Calculated properties

Task: estimate the GFN1-xTB (tight binding) result for Si3 Sn1 (P3̄m1) (+1.5% uniaxial strain along [0001]).
Answer: elastic strain energy 2.193 meV per atom and σ (uniaxial, tension positive) 1.929 GPa

Q: What does PBEsol give for elpasolite K₂LiAlH₆ (at 1.5 GPa)?
A: The low-frequency dielectric constant is 8.

Task: estimate the PBEsol result for PtPbF6 (R-3).
Answer: E_f -1.8 eV per atom

Q: What does PBEsol give for B2 Ba1 O7 Sb2 (R32)?
A: The compression modulus is 82 GPa.

Q: What does r²SCAN give for Co1 Lu1 (P2₁/m)?
A: The atomic volume is 18 Å³/atom.

Q: What does HSE06+D3(BJ) give for As1 Sb1 Se2 Te1 (Cm)?
A: The calculated energy band gap is 0.8 eV.

Q: What does LDA (VWN)+SOC give for Ge2 In2 Te5 (P3̄m1)?
A: The electronic DOS in a window of about ±0.2 eV centered on the Fermi energy is 0.246 states/eV per atom.

Q: What does PBEsol give for HfCo3Al2 (P4/mmm)?
A: The atomic volume is 13 Å³/atom.

Q: What does r²SCAN give for Pt1 Ru1 (P4/mmm) (+1.8% shear strain between [100] and [001])?
A: The electronic DOS in a window of about ±0.2 eV centered on the Fermi energy is 1.323 states/eV per atom, the mean magnitude of the group velocity on the Fermi surface is 4.903 10⁵ m/s, the elastic strain energy is 3.208 meV per atom and the tangential stress is 3.884 GPa.

Q: What does PBEsol give for Ge1 Nb1 Sc1 (P4/nmm)?
A: The out-of-plane (c-axis) ρλ product is 10.22 10⁻¹⁶ Ω m².

Q: What does DD-RSH-CAM give for S4 Sn1 Zr1 (P3̄m1) (1 + 1 superlattice)?
A: The calculated energy band gap is 1.9 eV.

Task: estimate the rMS-RPBEl result for zinc-blende gallium nitride (-2.4% biaxial strain in the (001) plane, other dimensions held).
Answer: elastic strain energy 19.84 meV per atom and ⟨σ∥⟩ (tension positive) -11.73 GPa